Computed values

According to HSE06, an In atom (bonded to 6 O at 2.15 to 2.49 Å; 3.1 Å from the defect's centre; 0.7 Å into the amorphous InGaZn4O7 from the interface) at an O vacancy with added 2 F (charge 0; 0.9 Å into the amorphous Al2O3 from the interface) in a stack of bilayer of a-Al$_2$O$_3$ on top of a-InGaZn$_4$O$_7$ (remark: one small model of the interface) has an intrinsic-atomic-orbital (IAO) charge of In (ground state) of 1.25 e.
According to HSE06, an In atom (bonded to 4 O at 2.04 to 2.12 Å; 3.6 Å from the defect's centre; 4.9 Å into the amorphous In3GaZn2O8 from the interface) at an O vacancy with added 2 H (charge +3; spin moment 1 μB; 1.9 Å into the amorphous In3GaZn2O8 from the interface) in a stack of bilayer of a-Al$_2$O$_3$ on top of a-In$_3$GaZn$_2$O$_8$ (remark: one small model of the interface; includes a wider rearrangement of the stack; the passivant doesn't stay bonded at the defect) has an intrinsic-atomic-orbital (IAO) charge of In (ground state) of 1.13 e.
At the HSE06 level, an In atom (bonded to 1 H at 1.80 Å, 2 O at 2.23 to 2.39 Å and 2 As at 2.59 to 2.63 Å; 1.0 Å into the InAs from the interface) in a stack of Al$_2$O$_3$ on the In-terminated (001) face of InAs (remark: one small model of the interface) shows an intrinsic-atomic-orbital (IAO) charge of In (ground state) of 0.64 e.
According to HSE06, an In atom (bonded to 4 O at 2.05 to 2.18 Å and 1 N at 2.19 Å; bonded to the added N; 1.0 Å into the amorphous InGaZnO4 from the interface) at an O vacancy with added N (charge +2; spin moment 1 μB; 2.6 Å into the amorphous InGaZnO4 from the interface) in a stack of bilayer of a-Al$_2$O$_3$ on top of a-InGaZnO$_4$ (remark: one small model of the interface; includes a wider rearrangement of the stack; atoms move off their sites) has an intrinsic-atomic-orbital (IAO) charge of In (ground state) of 1.21 e.
According to HSE06, an In atom (bonded to 5 O at 2.07 to 2.28 Å; 5.5 Å into the amorphous InGaZnO4 from the interface) in a stack of bilayer of a-HfO$_2$ on top of a-InGaZnO$_4$ (remark: one small model of the interface) has an intrinsic-atomic-orbital (IAO) charge of In (ground state) of 1.15 e.
According to HSE06, an In atom (bonded to 4 As at 2.61 to 2.62 Å; 8.4 Å into the In0.5Ga0.5As from the interface) in a stack of Al2O3 on As-terminated In0.5Ga0.5As(001) (remark: one small model of the interface; the alloy is an ordered stand-in) has an intrinsic-atomic-orbital (IAO) charge of In (ground state) of 0.24 e.
According to HSE06, an In atom (bonded to 5 O at 2.09 to 2.18 Å; 1.5 Å into the amorphous In3GaZn2O8 from the interface) in a stack of bilayer of a-HfO$_2$ on top of a-In$_3$GaZn$_2$O$_8$ (remark: one small model of the interface) has an intrinsic-atomic-orbital (IAO) charge of In (ground state) of 1.16 e.